Relaxed structures from a DFT study of these cases:
- Ag on Ta's site in TaC (Fm-3m)
- Ag on C's site in TaC (Fm-3m)
- interstitial Ag in TaC (Fm-3m)
- an added Ag atom in TaC (Fm-3m)
- dissolved Ag in TaC (Fm-3m)
- Ag migration by the interstitial mechanism in TaC (Fm-3m)
- Ag migration by the vacancy mechanism in TaC (Fm-3m)
- a neutral C vacancy in TaC (Fm-3m)

They can include metastable forms and reference structures, such as a clean host or a free molecule. Learned potentials proposed many of the starting structures, and made any amorphous part.

The perfect supercell (64 C and 64 Ta atoms), relaxed in r2SCAN:
128
Lattice="0 8.924 8.924 8.924 0 8.924 8.924 8.924 0" pbc="T T T"
Ta 4.458 4.461 0.001
Ta 8.92 8.923 0.001
C 2.227 2.231 2.23
Ta 4.46 2.23 2.228
C 4.458 4.462 2.23
Ta 6.689 4.46 2.233
C 6.689 6.693 2.23
Ta 8.921 6.692 2.228
C 8.92 8.924 2.23
Ta 11.152 8.922 2.233
C 4.458 2.231 4.461
Ta 6.691 2.231 4.459
C 2.227 4.462 4.461
Ta 4.458 4.462 4.459
C 6.689 4.462 4.461
Ta 8.92 4.461 4.463
C 4.458 6.693 4.461
Ta 6.687 6.692 4.463
C 8.92 6.693 4.461
Ta 11.153 6.693 4.459
Ta 4.458 8.923 4.463
C 6.689 8.924 4.461
Ta 8.92 8.924 4.459
C 11.151 8.924 4.461
Ta 13.382 8.923 4.463
C 8.92 11.155 4.461
Ta 11.149 11.154 4.463
Ta 8.92 13.385 4.463
C 6.689 2.231 6.692
Ta 8.922 2.23 6.69
C 4.458 4.462 6.692
Ta 6.689 4.463 6.69
C 8.92 4.462 6.692
Ta 11.152 4.46 6.695
C 2.227 6.693 6.692
Ta 4.46 6.692 6.69
C 6.689 6.693 6.692
Ta 8.919 6.693 6.694
C 11.151 6.693 6.692
Ta 13.384 6.692 6.69
C 4.458 8.924 6.692
Ta 6.69 8.922 6.695
C 8.92 8.924 6.692
Ta 11.151 8.925 6.69
C 13.382 8.924 6.692
Ta 15.614 8.922 6.695
C 6.689 11.155 6.692
Ta 8.922 11.155 6.69
C 11.151 11.155 6.692
Ta 13.381 11.155 6.694
C 8.92 13.386 6.692
Ta 11.152 13.384 6.695
C 8.92 2.231 8.923
Ta 11.153 2.231 8.921
C 6.689 4.462 8.923
Ta 8.92 4.462 8.921
C 11.151 4.462 8.923
C 4.458 6.693 8.923
Ta 6.691 6.693 8.921
C 8.92 6.693 8.923
Ta 11.149 6.692 8.925
C 13.382 6.693 8.923
Ta 15.615 6.693 8.921
C 2.227 8.924 8.923
Ta 4.458 8.924 8.921
C 6.689 8.924 8.923
Ta 8.92 8.923 8.925
C 11.151 8.924 8.923
Ta 13.382 8.924 8.921
C 15.613 8.924 8.923
C 4.458 11.155 8.923
Ta 6.688 11.154 8.925
C 8.92 11.155 8.923
Ta 11.153 11.155 8.921
C 13.382 11.155 8.923
Ta 15.611 11.154 8.925
C 6.689 13.386 8.923
Ta 8.92 13.386 8.921
C 11.151 13.386 8.923
Ta 13.382 13.385 8.925
C 8.92 15.617 8.923
Ta 11.149 15.616 8.925
C 8.92 4.462 11.154
Ta 11.151 4.463 11.152
C 6.689 6.693 11.154
Ta 8.922 6.692 11.152
C 11.151 6.693 11.154
Ta 13.381 6.693 11.156
C 4.458 8.924 11.154
Ta 6.689 8.925 11.152
C 8.92 8.924 11.154
Ta 11.152 8.922 11.157
C 13.382 8.924 11.154
Ta 15.613 8.925 11.152
C 6.689 11.155 11.154
Ta 8.919 11.155 11.156
C 11.151 11.155 11.154
Ta 13.384 11.155 11.152
C 15.613 11.155 11.154
Ta 17.843 11.155 11.156
C 8.92 13.386 11.154
Ta 11.151 13.387 11.152
C 13.382 13.386 11.154
Ta 15.614 13.384 11.157
C 11.151 15.617 11.154
Ta 13.381 15.617 11.156
C 8.92 6.693 13.385
Ta 11.153 6.693 13.383
C 6.689 8.924 13.385
Ta 8.92 8.924 13.383
C 11.151 8.924 13.385
C 8.92 11.155 13.385
Ta 11.149 11.154 13.387
C 13.382 11.155 13.385
Ta 15.615 11.155 13.383
C 11.151 13.386 13.385
Ta 13.382 13.386 13.383
C 15.613 13.386 13.385
C 13.382 15.617 13.385
Ta 15.611 15.616 13.387
C 8.92 8.924 15.616
Ta 11.151 8.925 15.614
C 11.151 11.155 15.616
Ta 13.381 11.155 15.618
C 13.382 13.386 15.616
Ta 15.613 13.387 15.614
C 15.613 15.617 15.616
Ta 17.843 15.617 15.618
